Simulation summary

[r2SCAN meta-GGA] MgHgZn2Te4 (I-4), Sb substituting for Hg, 1 in 4: a-axis lattice constant = 6.455 Å, lattice constant c = 12.31 Å, average distance from the dopant site to its 4 nearest neighbors = 3.003 Å, change in average atomic volume = 1.832 %
[HSE06 hybrid DFT] Be2Zn3SSe4 (Cm), (010) surface, 7.6 Å film: computed band-gap energy = 3.59 eV
[DFT (PBEsol)] CrP₂ (#12), (100) face, 14.1 Å thin film: work function Φ = 4.61 eV
[r2SCAN meta-GGA] cation-ordered rock-salt Li₃NbO₄, Ga-on-Nb substitution (Ga_Nb), 1/4 substitution: total spin moment m_s of the cell = 2 Bohr magnetons, largest local magnetic moment (spin contribution) = 0.572 Bohr magnetons
[HSE06 hybrid DFT] VWMo₂Si₈ (#35), (010) face, 7.8 Å thin film: computed band-gap energy = 0.00 eV
[rev-vdW-DF2] rock-salt TaC (#225): computed band-gap energy = 0.00 eV
[MACE-MPA-0 (machine-learned potential)] MgAu₂Sn (#225), (110) face, 7.1 Å thin film: γ_surf = 0.43 J/m^2
[r2SCAN meta-GGA] LaSnO (P4/nmm), C substituting for O, 1 in 8: a-axis lattice constant = 4.136 Å, lattice constant c = 8.489 Å, average distance from the dopant site to its 4 nearest neighbors = 2.374 Å, change in average atomic volume = 3.187 %
[DFT-LDA] SrCF (#12): bulk modulus B = 66 GPa
[r²SCAN+D3(BJ)] PdZnF₆ (#148), (112̄0) face, 10.0 Å thin film: E_vac − E_VBM = 8.96 eV
[HSE06 hybrid DFT] Hf3Mo2Pd (Cmmm), (010) surface, 13.7 Å film (remark: doubtful: it includes the strain energy of another functional's geometry): γ_surf = 2.68 J/m^2
[AM05] B8 MgTe, Ta-on-Mg substitution (Ta_Mg), 1/36 substitution (remark: doubtful: it includes the strain energy of another functional's geometry): energy of substitution = 3.17 eV